Calculated properties

At the DFT-r2SCAN level, the (111) surface of Rh2P (Fm-3m) shows a work function of 4.69 eV. At the DFT-r2SCAN level, the (110) surface plane of Cu2In3Sn (Fmm2) shows a work function of 4.06 eV.